First-principles data

melilite-type Ba₂ZnGe₂O₇; r2SCAN+rVV10; mass density: 5.15 g/cm³; E_hull (compound itself excluded from the hull): -26 meV/atom; cohesive energy Ec: 5.27 eV/atom
HfIr2 (space group Cmmm); r2SCAN; mass density: 19.52 g/cm³; E_hull (compound itself excluded from the hull): -6 meV/atom; cohesive energy Ec: 7.79 eV/atom; N(EF): 0.54 per eV per atom
Ce3 Li1 S6 (space group Cmc2₁, No. 36); r2SCAN+rVV10; theoretical smallest direct band-gap energy Eg,dir: 0.18 eV; theoretical electronic band gap Eg with SOC included: 0.15 eV
Cu2 K2 Sn1 Te4 (space group Fmm2, No. 42); HSE06; theoretical smallest direct band-gap energy Eg,dir: 0.84 eV; theoretical electronic band gap Eg with SOC included: 0.69 eV
Al4 Cu7 Ga1 (space group P-1, No. 2); r2SCAN, with faces that a learned potential relaxed and DFT didn't; E_f (5 nm NP, from slabs relaxed by MLIP, not DFT): -0.031 eV/atom
In2 S2 Te1 (space group Cmc2₁, No. 36); HSE06; theoretical band-gap energy: 1.7 eV
Ca2 P2 S6 (space group P2₁/c, No. 14); r2SCAN; mass density: 2.51 g/cm³; E_hull (compound itself excluded from the hull): -125 meV/atom; cohesive energy Ec: 4.10 eV/atom
As3 Se2 Te1 (space group P-3m1, No. 164), (0001)-oriented surface; r2SCAN+D4; surface formation energy: 0.1 J/m^2
Sc2PCl2 (space group P-3m1); r2SCAN; mass density: 2.89 g/cm³; E_hull (compound itself excluded from the hull): -46 meV/atom; cohesive energy Ec: 4.92 eV/atom; N(EF): 0.28 per eV per atom
Er1 H1 Si1 (space group Cmcm, No. 63), (131)-oriented surface; r2SCAN; surface formation energy: 1.2 J/m^2
Tc2 Zr1 (space group P6₃/mmc, No. 194), (11-20)-oriented surface; PBEsol; surface formation energy: 2.8 J/m^2
La1 Pt1 Sr1 (space group Pmmn, No. 59); r2SCAN+rVV10; energy cost of the most favourable interchange of two atoms of different species: 0.64 eV
IrVO5 (space group Pnma); r2SCAN+U; magnetic moment per atom: 0.0 Bohr magnetons per atom
In1 Ni1 O3 (space group Pnma, No. 62), (121)-oriented surface; r2SCAN; surface formation energy: 1.2 J/m^2
Cd4 S3 Te1 (space group R3m, No. 160); r2SCAN; mass density: 5.07 g/cm³; E_hull (compound itself excluded from the hull): 40 meV/atom; cohesive energy Ec: 2.63 eV/atom
Al6 La2 Ni1 Si4 (space group R-3m, No. 166); r2SCAN; volume: 20 A^3/atom
A15 Nb₃Si (space group Pm-3n, No. 223), dilute Pb dopant; r2SCAN; solution energy of Pb: -0.12 eV; lead solution energy E_sol at saturation: -0.07 eV; ΔV_rel(Pb): 11.2 Å^3
Cu1 Rh1 S4 Sn1 (space group P4₁22, No. 91); HSE06; theoretical smallest direct band-gap energy Eg,dir: 2.19 eV; theoretical electronic band gap Eg with SOC included: 2.15 eV; mass density: 5.25 g/cm³; E_hull (compound itself excluded from the hull): -95 meV/atom
ziesite (copper(II) pyrovanadate), (100)-oriented surface; r2SCAN+U+rVV10; surface formation energy: 0.8 J/m^2
Mo1 Ta1 (space group Cmmm, No. 65); RPA on RPBE's orbitals, for r2SCAN+rVV10's lowest face; surface energy γ (RPA): 3.01 J/m^2
N1 Sc3 Tl1 (space group Pm-3m, No. 221), (110)-oriented surface; r2SCAN+rVV10; work function φ: 2.9 eV
PtSi64 (space group R-3m); r2SCANh; theoretical band-gap energy: 0.9 eV
Cd(C₄H₄N₂)(SCN)₂ (space group P2₁/m, No. 11); DD-RSH-CAM with spin-orbit coupling; theoretical DD-RSH-CAM minimum direct gap minus fundamental gap: 0.09 eV
Cu1 Ho2 K1 Se4 (space group Cmcm, No. 63); r2SCAN+rVV10; mass density: 6.25 g/cm³; E_hull (compound itself excluded from the hull): -14 meV/atom